DFT results

Calculations on Cs1 F6 Li1 Sn1 (P312, #149) (fixed CsLiTiF6 cell) with hybrid DFT (HSE06) yield a calculated band gap of 7.79 eV.